Computed values

clean (100)-oriented TiN surface, reaction [C4H10N]* + MoCl5 → Cl* + [C4H10N]MoCl4 at a full inhibitor layer of butylamine (bound by BuNH2 → C4H10N* + ½ H2; 5.6 per nm²), surface cell area 1.78 nm²
functional: optB88-vdW//r²SCAN+rVV10
remark: not checked against measurements; in the adsorbed product the ligand only bridges to the surface
energy change of reaction from isolated reactants to adsorbed products: -1.55 eV

B-Nb2O5 [C2/c, No. 15], In(Nb) defect
functional: DD-RSH-CAM
dNN(In–O) at q = 0: 2.00 angstrom
displacement of In from the lattice site in charge state 0: 0.26 angstrom
dNN(In–O) at q = -1: 2.08 angstrom
displacement of In from the lattice site in charge state -1: 0.17 angstrom
dNN(In–O) at q = -2: 2.05 angstrom
displacement of In from the lattice site in charge state -2: 0.09 angstrom

reaction TaI5* + Al* → TaI4* + AlI* on Al-terminated Al3Ta(110)
functional: rev-vdW-DF2
remark: this method missed its lab check; close to its periodic image, so may depend on the cell's size
transition-state energy relative to the separately adsorbed reactants: 0.00 eV

otherwise H-passivated 4H-SiC(000-1) surface with bilayer-high steps, reaction C2H4(g) → C2H4* (addition to dangling bonds; one C atom bonds to each site) at an atom of a step's edge and the lower terrace's nearest (bare Si and bare C), 2.62 nm² supercell
functional: rev-vdW-DF2//r²SCAN+rVV10
remark: not checked against measurements
energy of reaction, from isolated reactants to product: -3.59 eV

amorphous SiO2 surface with 4.1 OH groups per nm², band of the O-H stretch of OH bonded to Si (one mode per cell) at the reacting site after the step O-H* + O-MoCl4* → (O)2MoCl3* + HCl (earlier: MoCl5 binds at O-H and loses Cl as HCl), 1.5 nm² surface cell
functional: rev-vdW-DF2
remark: one small patch, and a learned potential made the glass; the product may have lower forms
mean internuclear distance r of the bonds taking part in the stretch: 0.970 angstrom

melt-quenched amorphous InGaZnO4 (quench rate 270 K/ps), O atom (bonded to 1 In and 2 Ga; 3.23 Å from the defect) at an O vacancy (charge 0; the missing O was bonded to 1 Ga and 2 Zn; nearest metals Ga at 1.5 Å, Zn at 1.7 Å, Zn at 1.9 Å, Ga at 2.7 Å and Ga at 2.7 Å)
functional: LAK on r²SCAN geometries
remark: such values missed their lab check; a learned potential made the glass; includes a lasting rearrangement of the glass
¹⁷O C_Q: 3.15 MHz

indium gallium oxide (amorphous, 1 In per 2 Ga), O atom (bonded to 1 In and 2 Ga; to 2 In and 2 Ga without the defect; 2.65 Å from the defect) at an O vacancy holding one H (charge -1; as H on metal; the missing O was bonded to 4 Ga; nearest metals Ga at 1.7 Å, Ga at 2.0 Å, Ga at 2.2 Å, Ga at 2.2 Å and Ga at 3.3 Å)
functional: HSE06 on r²SCAN geometries
remark: such values missed their lab check; a learned potential made the glass; it may ionize in a larger cell; metals trap two of the electrons, and in HSE06 such forms are almost never as stable as charge +1
¹⁷O C_Q: 5.60 MHz

the gas-phase dissociative ionization e⁻ + IrOCl4 → IrOCl3 + Cl⁺ + 2 e⁻
functional: ωB97M-V//ωB97X-D3(BJ)
remark: not checked against measurements
0 K thermochemical threshold energy: 14.29 eV

AlN [P6_3mc, No. 186], N knock-on, WZ, PKA coordinated by 4 Al, 192 atoms, 0 K, [0.11 0.08 -0.19 -1] recoil, 10° to a PKA→bonded neighbor vector, impact parameter b = 0.3 Å for Al 1.9 Å downrange
functional: r²SCAN molecular dynamics
largest single-atom E_kin excluding the struck atom, following a recoil of 11.9 eV: 6.0 eV
largest single-atom E_kin excluding the struck atom, following a recoil of 14.3 eV: 7.4 eV
largest single-atom E_kin excluding the struck atom, following a recoil of 17.2 eV: 9.3 eV
largest single-atom E_kin excluding the struck atom, following a recoil of 20.6 eV: 11.4 eV
largest single-atom E_kin excluding the struck atom, following a recoil of 24.8 eV: 14.2 eV
largest single-atom E_kin excluding the struck atom, following a recoil of 29.7 eV: 17.3 eV

m-HfO2, N(O)–N(O), charge +1, spin 1/2, on the O site with 3 Hf at a mean 2.08 Å and the O site with 3 Hf at a mean 2.08 Å, about C1 symmetry, nucleus: Hf with 6 O at 2.05 to 2.25 Å and 1 N at 2.19 Å, 2.19 Å from the atom with the most spin
functional: DD-PBE0 on HSE06 geometries
remark: the isotropic part lacks core polarization
¹⁷⁷Hf Fermi contact hyperfine interaction: -10.1 MHz
axial part (A∥ − A_iso)/2 of the ¹⁷⁷Hf hyperfine tensor: 0.76 MHz

OH-terminated amorphous Al2O3 (7.2 OH nm⁻²), reaction [C5H7O2]* + Hf(NMe2)4 → NMe2* + [C5H7O2]Hf(NMe2)3* (Hf(NMe2)4 = tetrakis(dimethylamido)hafnium) at a full inhibitor layer of acetylacetone (enol) (bound by Hacac + OH* → C5H7O2* + H2O; 3.6 per nm²), less one molecule per cell,, surface cell area 1.11 nm²
functional: r²SCAN+rVV10
remark: not checked against measurements; an unconfirmed saddle; one patch of a glass that a learned potential made; the slab has a lower form
ΔETS (vs. separated reactants): 1.57 eV
surface reaction barrier starting from the adsorbed state: 2.37 eV

polar orthorhombic ZrO2 with Ce substituting for 6.25% of the cations, (001) epitaxial film, +1% biaxial strain, alloy modeled by one Zr30Ce2O64 SQS
functional: r²SCAN+rVV10
mass per unit volume: 6.017 g/cm3
effective polar-mode frequency: 288 cm^-1